tetragonal SrO2(001)/antiperovskite K3AuO(110) interface, lattice match 2 by r2SCAN+rVV10 with HSE06 band edges -> valence band step from K3AuO to SrO2 -2.84 eV, conduction band step from K3AuO to SrO2 0.457 eV
trigonal CaMg2Bi2(0001)/tetragonal BaMoO4(001) interface by r2SCAN+rVV10 with HSE06 band edges -> valence band step from BaMoO4 to CaMg2Bi2 5.42 eV, conduction band step from BaMoO4 to CaMg2Bi2 0.468 eV
tetragonal BaO2(001)/orthorhombic SrSnO3(010) interface by r2SCAN+rVV10 with HSE06 band edges -> valence band step from SrSnO3 to BaO2 1.09 eV, conduction band step from SrSnO3 to BaO2 1.38 eV
hexagonal CdSe(10-10)/monoclinic LaVO4(010) interface, lattice match 3 by r2SCAN+rVV10 with HSE06 band edges -> valence band step from LaVO4 to CdSe 2.55 eV, conduction band step from LaVO4 to CdSe -1.11 eV
cubic ZnGa2O4(110)/cubic MgAl2O4(110) interface by r2SCAN+rVV10 with HSE06 band edges -> valence band step from MgAl2O4 to ZnGa2O4 0.261 eV, conduction band step from MgAl2O4 to ZnGa2O4 -2.59 eV
trigonal CaMg2As2(10-11)/tetragonal CuGaSe2(101) interface by r2SCAN+rVV10 with HSE06 band edges -> valence band step from CuGaSe2 to CaMg2As2 0.715 eV, conduction band step from CuGaSe2 to CaMg2As2 1.19 eV
C2/c Y2GeO5(110) on P-1 HfZrO4(110) [baddeleyite (110)] by r2SCAN+rVV10 with HSE06 band edges -> valence band step from HfZrO4 to Y2GeO5 -0.412 eV, conduction band step from HfZrO4 to Y2GeO5 0.0819 eV
cubic BaO(100)/cubic GaSb(100) interface by r2SCAN+rVV10 with HSE06 band edges -> valence band step from GaSb to BaO -2.85 eV, conduction band step from GaSb to BaO -0.238 eV
post-perovskite CaPtO3(010)/orthorhombic Y3TaO7(110) interface by r2SCAN+rVV10 with HSE06 band edges -> valence band step from Y3TaO7 to CaPtO3 -0.768 eV, conduction band step from Y3TaO7 to CaPtO3 -2.72 eV
tetragonal SrWO4(001)/β-In2S3(001) interface by r2SCAN+rVV10 with HSE06 band edges -> valence band step from In2S3 to SrWO4 -2.28 eV, conduction band step from In2S3 to SrWO4 1.74 eV
Fm-3m PbSe(100) on P63cm YInO3(10-10) by r2SCAN+rVV10 with HSE06 band edges -> valence band step from YInO3 to PbSe 2.70 eV, conduction band step from YInO3 to PbSe -0.564 eV
monoclinic Al2O3(100)/orthorhombic Al4CO4(010) interface by r2SCAN+rVV10 with HSE06 band edges -> valence band step from Al4CO4 to Al2O3 -0.149 eV, conduction band step from Al4CO4 to Al2O3 1.28 eV
cubic Na2Se(110)/tetragonal SrS2(112) interface by r2SCAN+rVV10 with HSE06 band edges -> valence band step from SrS2 to Na2Se -1.16 eV, conduction band step from SrS2 to Na2Se -0.588 eV
hexagonal ZnO(10-10)/SiO2(110) [I-42d] interface by r2SCAN+rVV10 with HSE06 band edges -> valence band step from SiO2 to ZnO 2.57 eV, conduction band step from SiO2 to ZnO -2.73 eV
P-1 HfZrO4(101) [baddeleyite (-101)] on P21/c As2Se3(010) by r2SCAN+rVV10 with HSE06 band edges -> valence band step from As2Se3 to HfZrO4 -2.36 eV, conduction band step from As2Se3 to HfZrO4 1.04 eV
trigonal BaZnO2(01-12)/tetragonal BaTiO3(110) interface by r2SCAN+rVV10 with HSE06 band edges -> valence band step from BaTiO3 to BaZnO2 0.197 eV, conduction band step from BaTiO3 to BaZnO2 0.892 eV
P21/m PbTi3O7(100) on I-42d CuGaSe2(110) by r2SCAN+rVV10 with HSE06 band edges -> valence band step from CuGaSe2 to PbTi3O7 -1.27 eV, conduction band step from CuGaSe2 to PbTi3O7 0.654 eV
orthorhombic SrCO3(001)/monoclinic Ba2Bi2O5(100) interface by r2SCAN+rVV10 with HSE06 band edges -> valence band step from Ba2Bi2O5 to SrCO3 -0.719 eV, conduction band step from Ba2Bi2O5 to SrCO3 2.95 eV
F-43m BP(110) on Pnma SrHfO3(001) by r2SCAN+rVV10 with HSE06 band edges -> valence band step from SrHfO3 to BP 3.29 eV, conduction band step from SrHfO3 to BP -0.503 eV
P63mc PbI2(0001) [4H polytype] on I-42d CuPN2(100) by r2SCAN+rVV10 with HSE06 band edges -> valence band step from CuPN2 to PbI2 -0.819 eV, conduction band step from CuPN2 to PbI2 -1.91 eV
P3121 GeO2(01-11) on Ia-3 In2O3(100), fit 2 by r2SCAN+rVV10 with HSE06 band edges -> valence band step from In2O3 to GeO2 -2.03 eV, conduction band step from In2O3 to GeO2 0.798 eV
cubic Ge(111)/cubic Si(111) interface by r2SCAN+rVV10 with HSE06 band edges -> valence band step from Si to Ge 0.861 eV, conduction band step from Si to Ge 0.416 eV [observed: the interface of Ge with Si (amorphous): conduction band offset = 0.5 eV (Si's edge is the higher, film, a-Si/a-Ge, from optical gaps and measured zero valence offset); the interface of Si with Ge: valence band offset = 0.74 eV (Ge's edge is the higher, (100) face, pseudomorphic, strained Ge on Si substrate; derived using calculated deformation potentials, core-level photoemission)]
Cm B4C(010) on P4/nmm LaCuOSe(101) by r2SCAN+rVV10 with HSE06 band edges -> valence band step from LaCuOSe to B4C -0.527 eV, conduction band step from LaCuOSe to B4C 0.632 eV
fluorite CaF2(111)/tetragonal PbTiO3(100) interface, lattice match 2 by r2SCAN+rVV10 with HSE06 band edges -> valence band step from PbTiO3 to CaF2 -3.67 eV, conduction band step from PbTiO3 to CaF2 2.96 eV